Calculated properties

MgTaVO6 [Cm] was studied in r2SCAN (remark: doubtful), where its electron effective mass equals 2.49 m_e.
triclinic C32H26P2O4 [#2] was studied in rVV10, where its electron effective mass equals 2.04 m_e.
Within SCAN+rVV10, rhombohedral C5N4 [#161] (remark: doubtful: the result may owe much to the strain of another method's geometry) is found to have an electron effective mass of 2.90 m_e.
Within revTPSS, tetragonal CuGa2PS2 [#119] (+1.5% axial strain in the [001] direction) is found to have an electron effective mass of 0.14 m_e.
Within HSE06, trigonal IrTeBr [#156] is found to have an electron effective mass of 1.04 m_e.
CdI2-type SiS2 (strained +4.5% in shear between [0001] and [11-20]) was studied in r²SCAN+D3(BJ) (remark: doubtful), where its electron effective mass equals 0.40 m_e.
Within r2SCAN, Cd5Hg3S8 [P3m1] (+1.6% biaxial strain in the (11-20) plane) is found to have an electron effective mass of 0.09 m_e.
monoclinic Al6AsP5 [#8] (-1% axial strain in the [001] direction) was studied in r2SCAN, where its electron effective mass equals 0.32 m_e.
trigonal Cs6OSe2 [#164] was studied in MS2, where its electron effective mass equals 0.38 m_e.
Within LDA, trigonal HfSnPtS6 [#156] is found to have an electron effective mass of 0.49 m_e.
monoclinic AuAl2S3I [#8] was studied in r2SCAN, where its electron effective mass equals 0.24 m_e.
orthorhombic K2PdF3Cl [#38] was studied in r2SCAN (remark: doubtful), where its electron effective mass equals 1.69 m_e.